Calculated properties

formula  space group  theory  magnetization M [μB per atom]
monoclinic copper manganese oxide CuMn2O5  C2/c  r2SCAN+U  0.6